DFT results

RuFe3Al4 (space group P4/mmm, No. 123)
functional: PBEsol+SOC
net magnetic moment μ: 0.3 μ_B/atom

Hf8FeCoZn2 (space group I4/mmm, No. 139)
functional: LDA
net magnetic moment μ: 0.1 μ_B/atom

CoPt4 (space group I4/mmm), spins ferromagnetic
functional: LDA
net magnetic moment μ: 0.5 μ_B/atom

Ti2NbTe4 (space group C2/m)
functional: AM05
net magnetic moment μ: 0.0 μ_B/atom

Co3Pt2PdNi2 (space group Pmmm, No. 47)
functional: r²SCAN
net magnetic moment μ: 1.1 μ_B/atom

CuCrS2 (space group R3m)
functional: LDA
net magnetic moment μ: 0.8 μ_B/atom

NpAsSe (space group P4/nmm, No. 129)
functional: OFR2
net magnetic moment μ: 1.2 μ_B/atom

GdNbO4 (space group I41/a), -1.2% biaxial strain in the (001) plane
functional: PBEsol+SOC
net magnetic moment μ: 1.2 μ_B/atom

TiMnTe4 (space group C2/m, No. 12), under 4 GPa pressure
functional: rev-vdW-DF2
net magnetic moment μ: 0.4 μ_B/atom

ZrV2SeS5 (space group Cm, No. 8)
functional: LDA
net magnetic moment μ: 0.2 μ_B/atom

PrTiGe (space group P4/nmm, No. 129), +0.8% (100) biaxial strain
functional: r²SCAN
remark: doubtful
net magnetic moment μ: 1.3 μ_B/atom

Mn3CoPd2 (space group P4/mmm, No. 123)
functional: LDA
net magnetic moment μ: 2.2 μ_B/atom